Computed values

DFT-r2SCAN gives Cu2ZnSiTe2S2 (space group C2) an electron-phonon contribution to the band gap temperature coefficient at 300 K (fixed lattice) of -0.25 meV/K, a zero-point vibrational correction to the bandgap without lattice expansion of -54 meV and a vibrational correction to the static bandgap at 300 K without lattice expansion of -103 meV.

DFT-r2SCAN predicts that CaMg2As2 (space group P-3m1) has a temperature coefficient of the band gap at 300 K of -0.17 meV/K, a zero-point motion correction to the bandgap of -64 meV, an E_g(300 K) − E_g(static lattice) of -91 meV, a temperature-induced bandgap shift from 0 K to 300 K of -27 meV and an orientationally averaged clamped-ion permittivity of 7.70.

DFT-r2SCAN predicts that Al2CO (space group R-3m) has a temperature coefficient of the band gap at 300 K of -0.42 meV/K, a zero-point motion correction to the bandgap of -393 meV, an E_g(300 K) − E_g(static lattice) of -449 meV, a temperature-induced bandgap shift from 0 K to 300 K of -56 meV and an orientationally averaged clamped-ion permittivity of 5.40.

DFT-r2SCAN gives Mg2PN3 (space group Cmc2_1) a temperature coefficient of the band gap at 300 K of -0.69 meV/K, a zero-point motion correction to the bandgap of -499 meV, an E_g(300 K) − E_g(static lattice) of -605 meV, a temperature-induced bandgap shift from 0 K to 300 K of -106 meV and an orientationally averaged clamped-ion permittivity of 4.00.

DFT-r2SCAN predicts that antifluorite Mg2Si has an implicit (volume expansion) part of the temperature derivative of the energy gap at 300 K of 0.05 meV/K, a zero-point lattice expansion (ZPLE) contribution to the band gap ZPR of 9 meV and a band gap shift at 300 K due to zero-point and thermal lattice expansion of 19 meV.

DFT-r2SCAN gives AgCu3In4Te8 (space group P1) a temperature coefficient of the band gap at 300 K of -0.20 meV/K, a zero-point motion correction to the bandgap of -27 meV, an E_g(300 K) − E_g(static lattice) of -70 meV, a temperature-induced bandgap shift from 0 K to 300 K of -43 meV and an orientationally averaged clamped-ion permittivity of 11.40.

DFT-r2SCAN gives CuAl5Se8 (space group C2) a temperature coefficient of the band gap at 300 K of -0.57 meV/K, a zero-point motion correction to the bandgap of -127 meV, an E_g(300 K) − E_g(static lattice) of -241 meV, a temperature-induced bandgap shift from 0 K to 300 K of -114 meV and an orientationally averaged clamped-ion permittivity of 5.90.

DFT-r2SCAN predicts that BaTi4O9 (space group Pmmn) has an electron-phonon contribution to the band gap temperature coefficient at 300 K (fixed lattice) of -0.61 meV/K, a zero-point vibrational correction to the bandgap without lattice expansion of -617 meV and a vibrational correction to the static bandgap at 300 K without lattice expansion of -712 meV.

DFT-r2SCAN predicts that Ga3AlP4 (space group P-43m) has an implicit (volume expansion) part of the temperature derivative of the energy gap at 300 K of 0.02 meV/K, a zero-point lattice expansion (ZPLE) contribution to the band gap ZPR of 7 meV and a band gap shift at 300 K due to zero-point and thermal lattice expansion of 9 meV.

DFT-r2SCAN gives La3Cu3Sb4 (space group I-43d) an electron-phonon contribution to the band gap temperature coefficient at 300 K (fixed lattice) of -0.21 meV/K, a zero-point vibrational correction to the bandgap without lattice expansion of -28 meV and a vibrational correction to the static bandgap at 300 K without lattice expansion of -75 meV.

DFT-r2SCAN gives CdGaON (space group Pca2_1) a temperature coefficient of the band gap at 300 K of -0.37 meV/K, a zero-point motion correction to the bandgap of -179 meV, an E_g(300 K) − E_g(static lattice) of -243 meV, a temperature-induced bandgap shift from 0 K to 300 K of -64 meV and an orientationally averaged clamped-ion permittivity of 5.70.

DFT-r2SCAN predicts that Mg4Nb2O9 (space group P-3c1) has an implicit (volume expansion) part of the temperature derivative of the energy gap at 300 K of -0.03 meV/K, a zero-point lattice expansion (ZPLE) contribution to the band gap ZPR of -12 meV and a band gap shift at 300 K due to zero-point and thermal lattice expansion of -15 meV.

DFT-r2SCAN predicts that SrAl2Se4 (space group Cccm) has a temperature coefficient of the band gap at 300 K of -0.64 meV/K, a zero-point motion correction to the bandgap of -140 meV, an E_g(300 K) − E_g(static lattice) of -272 meV, a temperature-induced bandgap shift from 0 K to 300 K of -132 meV and an orientationally averaged clamped-ion permittivity of 5.00.

DFT-r2SCAN gives chalcopyrite ZnSiP2 (space group I-42d) a temperature coefficient of the band gap at 300 K of -0.29 meV/K, a zero-point motion correction to the bandgap of -63 meV, an E_g(300 K) − E_g(static lattice) of -120 meV, a temperature-induced bandgap shift from 0 K to 300 K of -57 meV and an orientationally averaged clamped-ion permittivity of 9.50. In the lab, ZnSiP2 (I-42d) shows an electronic permittivity of 9.26 (in the basal plane, 300 K, infrared reflectivity).

DFT-r2SCAN predicts that Ag2CdZn3Ga2S8 (space group P1) has a temperature coefficient of the band gap at 300 K of -0.42 meV/K, a zero-point motion correction to the bandgap of -118 meV, an E_g(300 K) − E_g(static lattice) of -195 meV, a temperature-induced bandgap shift from 0 K to 300 K of -77 meV and an orientationally averaged clamped-ion permittivity of 5.70.

DFT-r2SCAN predicts that YAl7N8 (space group Cm) has an electron-phonon contribution to the band gap temperature coefficient at 300 K (fixed lattice) of -0.70 meV/K, a zero-point vibrational correction to the bandgap without lattice expansion of -459 meV and a vibrational correction to the static bandgap at 300 K without lattice expansion of -574 meV.